First-principles data

r²SCAN gives H_O in a-GaZnO (Ga:Zn = 1:1) (charge state -1, H bonded to Ga (1.67 Å) and Zn (1.70 Å), closest O 2.62 Å away from H) (remark: a learned potential made the glass; this method's wavenumbers just missed their lab check) a highest H vibrational frequency in the harmonic approximation of 1603 1/cm and a Bader charge of H of -0.46 e.
r²SCAN predicts that interstitial H in amorphous In-Ga-Zn oxide (In:Ga:Zn = 4:2:3) (charge -1, with H bonded to In at 1.78 Å, Zn at 1.82 Å, and 2.38 Å from the nearest O) (remark: a learned potential made the glass; this method's wavenumbers just missed their lab check) has a highest H vibrational frequency in the harmonic approximation of 1661 1/cm and a Bader charge of H of -0.43 e.
r²SCAN predicts that hydrogen interstitial (H_i) in a-InGaZnO4 quenched at a rate of 3 K/ps (charge state -1, H bonded to Zn (1.59 Å) and Ga (1.74 Å), closest O 2.36 Å away from H) (remark: a learned potential made the glass; this method's wavenumbers just missed their lab check) has a highest H vibrational frequency in the harmonic approximation of 1902 1/cm and a Bader charge of H of -0.45 e.
r²SCAN predicts that H interstitial in amorphous In2O3 (two H–In bonds (1.93 Å, 2.03 Å), first O neighbour of H at 2.53 Å, defect in the -1 charge state) (remark: a learned potential made the glass; this method's wavenumbers just missed their lab check) has a highest H vibrational frequency in the harmonic approximation of 1225 1/cm and a Bader charge of H of -0.46 e.
r²SCAN gives H_i in a-In-Zn-O (In:Zn = 1:2) (two H–Zn bonds (1.63 Å, 1.71 Å), first O neighbour of H at 2.51 Å, defect in the -1 charge state) (remark: a learned potential made the glass; this method's wavenumbers just missed their lab check) a highest H vibrational frequency in the harmonic approximation of 1500 1/cm and a Bader charge of H of -0.41 e.
r²SCAN gives V_OH defect (one H inside an O vacancy) in a-In-Ga-Zn-O with In:Ga:Zn = 5:1:6 (two H–In bonds (1.96 Å, 2.01 Å), first O neighbour of H at 2.71 Å, defect in the +1 charge state) (remark: a learned potential made the glass; this method's wavenumbers just missed their lab check) a highest H vibrational frequency in the harmonic approximation of 1193 1/cm and a Bader charge of H of -0.46 e.
r²SCAN gives H_O in a-InZnO (In:Zn = 1:5) (two H–Zn bonds (1.57 Å, 1.70 Å), first O neighbour of H at 2.44 Å, defect in the -1 charge state) (remark: a learned potential made the glass; this method's wavenumbers just missed their lab check) a highest H vibrational frequency in the harmonic approximation of 1780 1/cm and a Bader charge of H of -0.41 e.
r²SCAN predicts that an O vacancy holding one H in amorphous In-Ga-Zn oxide (In:Ga:Zn = 1:4:1) (charge -1, with H bonded to Ga at 1.52 Å, In at 2.10 Å, and 2.52 Å from the nearest O) (remark: a learned potential made the glass; this method's wavenumbers just missed their lab check) has a highest H vibrational frequency in the harmonic approximation of 2111 1/cm and a Bader charge of H of -0.42 e.
r²SCAN gives H_i defect in amorphous In-Ga-Zn oxide, cation ratio In:Ga:Zn = 1:2:1 (H sitting 1.56 Å from the Ga it is bonded to, first O neighbour of H at 2.59 Å, defect in the -1 charge state) (remark: a learned potential made the glass; this method's wavenumbers just missed their lab check) a highest H vibrational frequency in the harmonic approximation of 1914 1/cm and a Bader charge of H of -0.42 e.
r²SCAN gives V_OH defect (one H inside an O vacancy) in a-In-Ga-Zn-O with In:Ga:Zn = 3:2:1 (two H–In bonds (1.85 Å, 2.12 Å), first O neighbour of H at 2.67 Å, defect in the +1 charge state) (remark: a learned potential made the glass; this method's wavenumbers just missed their lab check) a highest H vibrational frequency in the harmonic approximation of 1423 1/cm and a Bader charge of H of -0.46 e.
r²SCAN gives V_OH defect (one H inside an O vacancy) in a-In-Ga-Zn-O with In:Ga:Zn = 2:1:2 (charge state -1, H bonded to Zn (1.61 Å) and Ga (1.84 Å), closest O 2.48 Å away from H) (remark: a learned potential made the glass; this method's wavenumbers just missed their lab check) a highest H vibrational frequency in the harmonic approximation of 1641 1/cm and a Bader charge of H of -0.46 e.
r²SCAN gives V_OH defect (one H inside an O vacancy) in a-In-Ga-Zn-O with In:Ga:Zn = 2:1:3 (defect charge -1, H lying 2.45 Å from the closest O and bound to Zn at 1.61 and 1.96 Å and to In at 2.43 Å) (remark: a learned potential made the glass; this method's wavenumbers just missed their lab check) a highest H vibrational frequency in the harmonic approximation of 1645 1/cm and a Bader charge of H of -0.46 e.
r²SCAN gives an O vacancy holding one H in amorphous In-Ga-Zn oxide (In:Ga:Zn = 4:1:1) (charge -1, with H bonded to In at 1.80 Å, In at 2.29 Å, and 2.74 Å from the nearest O) (remark: a learned potential made the glass; this method's wavenumbers just missed their lab check) a highest H vibrational frequency in the harmonic approximation of 1417 1/cm and a Bader charge of H of -0.44 e.
r²SCAN gives H interstitial in amorphous Ga2O3 (H sitting 1.56 Å from the Ga it is bonded to, first O neighbour of H at 2.47 Å, defect in the -1 charge state) (remark: a learned potential made the glass; this method's wavenumbers just missed their lab check) a highest H vibrational frequency in the harmonic approximation of 1949 1/cm and a Bader charge of H of -0.39 e.
r²SCAN predicts that V_OH defect (one H inside an O vacancy) in a-In-Ga-Zn-O with In:Ga:Zn = 1:1:4 (q = -1, μ₃-H with r(Zn–H) = 1.75, 1.76, 2.00 Å and shortest r(O···H) = 2.79 Å) (remark: a learned potential made the glass; this method's wavenumbers just missed their lab check) has a highest H vibrational frequency in the harmonic approximation of 1246 1/cm and a Bader charge of H of -0.48 e.
r²SCAN predicts that H_O in a-InSiO (In:Si = 5:1) (q = -1, μ₃-H with r(In–H) = 1.88, 1.98, 2.42 Å and shortest r(O···H) = 2.39 Å) (remark: a learned potential made the glass; this method's wavenumbers just missed their lab check) has a highest H vibrational frequency in the harmonic approximation of 1392 1/cm and a Bader charge of H of -0.49 e.
r²SCAN gives H_i in a-In-Zn-O (In:Zn = 1:1) (two H–In bonds (1.83 Å, 1.85 Å), first O neighbour of H at 2.37 Å, defect in the -1 charge state) (remark: a learned potential made the glass; this method's wavenumbers just missed their lab check) a highest H vibrational frequency in the harmonic approximation of 1762 1/cm and a Bader charge of H of -0.43 e.
r²SCAN gives H_i in a-In-Ga-O (In:Ga = 3:1) (two H–In bonds (1.84 Å, 2.06 Å), first O neighbour of H at 2.44 Å, defect in the -1 charge state) (remark: a learned potential made the glass; this method's wavenumbers just missed their lab check) a highest H vibrational frequency in the harmonic approximation of 1434 1/cm and a Bader charge of H of -0.44 e.
r²SCAN predicts that V_OH defect (one H inside an O vacancy) in a-In-Ga-Zn-O with In:Ga:Zn = 10:1:1 (q = -1, H bound to Ga (1.63 Å), In (2.19 Å) and In (2.40 Å), with its nearest O at 2.59 Å) (remark: a learned potential made the glass; this method's wavenumbers just missed their lab check) has a highest H vibrational frequency in the harmonic approximation of 1644 1/cm and a Bader charge of H of -0.50 e.
r²SCAN gives H_i defect in amorphous In-Ga-Zn oxide, cation ratio In:Ga:Zn = 1:3:6 (charge state -1, H bonded to Zn (1.71 Å) and In (1.84 Å), closest O 2.43 Å away from H) (remark: a learned potential made the glass; this method's wavenumbers just missed their lab check) a highest H vibrational frequency in the harmonic approximation of 1643 1/cm and a Bader charge of H of -0.43 e.
r²SCAN gives interstitial H in amorphous In-Ga-Zn oxide (In:Ga:Zn = 1:1:2) (charge -1, with H bonded to Ga at 1.72 Å, In at 1.88 Å, and 2.46 Å from the nearest O) (remark: a learned potential made the glass; this method's wavenumbers just missed their lab check) a highest H vibrational frequency in the harmonic approximation of 1675 1/cm and a Bader charge of H of -0.46 e.
r²SCAN gives H_i defect in amorphous In-Ga-Zn oxide, cation ratio In:Ga:Zn = 2:3:1 (charge state -1, H bonded to Ga (1.67 Å) and In (1.88 Å), closest O 2.36 Å away from H) (remark: a learned potential made the glass; this method's wavenumbers just missed their lab check) a highest H vibrational frequency in the harmonic approximation of 1670 1/cm and a Bader charge of H of -0.46 e.
r²SCAN predicts that interstitial H in amorphous In-Ga-Zn oxide (In:Ga:Zn = 2:2:1) (charge -1, with H bonded to Zn at 1.61 Å, In at 2.11 Å, and 2.42 Å from the nearest O) (remark: a learned potential made the glass; this method's wavenumbers just missed their lab check) has a highest H vibrational frequency in the harmonic approximation of 1612 1/cm and a Bader charge of H of -0.45 e.
r²SCAN gives H_i defect in amorphous In-Ga-Zn oxide, cation ratio In:Ga:Zn = 2:1:1 (two H–Zn bonds (1.59 Å, 1.76 Å), first O neighbour of H at 2.56 Å, defect in the -1 charge state) (remark: a learned potential made the glass; this method's wavenumbers just missed their lab check) a highest H vibrational frequency in the harmonic approximation of 1767 1/cm and a Bader charge of H of -0.42 e.
r²SCAN gives H_O in a-InZnO (In:Zn = 1:3) (two H–Zn bonds (1.65 Å, 1.68 Å), first O neighbour of H at 2.53 Å, defect in the -1 charge state) (remark: a learned potential made the glass; this method's wavenumbers just missed their lab check) a highest H vibrational frequency in the harmonic approximation of 1646 1/cm and a Bader charge of H of -0.44 e.
r²SCAN gives V_OH defect (one H inside an O vacancy) in a-In-Ga-Zn-O with In:Ga:Zn = 3:1:1 (H sitting 1.71 Å from the In it is bonded to, first O neighbour of H at 2.35 Å, defect in the -1 charge state) (remark: a learned potential made the glass; this method's wavenumbers just missed their lab check) a highest H vibrational frequency in the harmonic approximation of 1846 1/cm and a Bader charge of H of -0.40 e.
r²SCAN predicts that interstitial H in amorphous In-Ga-Zn oxide (In:Ga:Zn = 5:1:3) (charge -1, with H bonded to In at 1.83 Å, Zn at 1.87 Å, In at 2.27 Å, and 2.34 Å from the nearest O) (remark: a learned potential made the glass; this method's wavenumbers just missed their lab check) has a highest H vibrational frequency in the harmonic approximation of 1420 1/cm and a Bader charge of H of -0.44 e.
r²SCAN gives H_i in a-Ga-Zn-O (Ga:Zn = 5:1) (H sitting 1.55 Å from the Ga it is bonded to, first O neighbour of H at 2.56 Å, defect in the -1 charge state) (remark: a learned potential made the glass; this method's wavenumbers just missed their lab check) a highest H vibrational frequency in the harmonic approximation of 1984 1/cm and a Bader charge of H of -0.41 e.
r²SCAN gives H_O in a-GaZnO (Ga:Zn = 1:5) (q = -1, μ₃-H with r(Zn–H) = 1.65, 1.70, 2.09 Å and shortest r(O···H) = 2.63 Å) (remark: a learned potential made the glass; this method's wavenumbers just missed their lab check) a highest H vibrational frequency in the harmonic approximation of 1545 1/cm and a Bader charge of H of -0.45 e.
r²SCAN predicts that H_O in a-InGaO (In:Ga = 1:1) (two H–In bonds (1.87 Å, 1.96 Å), first O neighbour of H at 2.57 Å, defect in the +1 charge state) (remark: a learned potential made the glass; this method's wavenumbers just missed their lab check) has a highest H vibrational frequency in the harmonic approximation of 1450 1/cm and a Bader charge of H of -0.45 e.
r²SCAN gives V_OH defect (one H inside an O vacancy) in a-In-Ga-Zn-O with In:Ga:Zn = 1:3:2 (H sitting 1.53 Å from the Ga it is bonded to, first O neighbour of H at 2.35 Å, defect in the -1 charge state) (remark: a learned potential made the glass; this method's wavenumbers just missed their lab check) a highest H vibrational frequency in the harmonic approximation of 2038 1/cm and a Bader charge of H of -0.36 e.
r²SCAN gives interstitial H in amorphous In-Ga oxide (In:Ga = 2:1) (charge -1, with H bonded to In at 1.83 Å, In at 2.42 Å, and 2.45 Å from the nearest O) (remark: a learned potential made the glass; this method's wavenumbers just missed their lab check) a highest H vibrational frequency in the harmonic approximation of 1386 1/cm and a Bader charge of H of -0.43 e.